formula	case	theory	remark	quadrupole coupling C_Q of ¹⁷O [MHz]	field-gradient asymmetry η
am-InGaZnO4	O atom (bonded to 1 In, 1 Ga and 2 Zn; 3.37 Å from the defect) at an O vacancy holding one H (charge +1; as H on metal; the missing O was bonded to 3 In and 1 Ga; nearest metals In at 2.1 Å, In at 2.2 Å, Ga at 2.3 Å, In at 2.3 Å and Ga at 3.3 Å)	r2SCAN meta-GGA	such values missed their lab check; a learned potential made the glass	-2.96	0.73